Computed values

compound; symmetry; system; theory; theoretical band gap [eV]; expt.
PbCd3Se2Te2; Pm; -; WC; 0.88; -
Mg7MnAs4; P-42m; -; PBE; 0.00; -
cubic perovskite BiAlO₃; -; -; HSE06; 2.69; -
Au₂SiPSb; Amm2; -; PBE; 0.00; -
rock-salt CaS; Fm-3m; -; PBE+D2; 2.35; band gap 4.4 eV
Hg2ZnTe3; C2; -2% biaxial strain in the (100) plane; PBE0@PBE; 1.38; -
Zr10Al3Sb3; P-62m; -1.2% biaxial strain in the (0001) plane; AM05; 0.00; -
Zr2WMo3N6; P3m1; +2% biaxial strain in the (11-20) plane; PBEsol; 0.00; -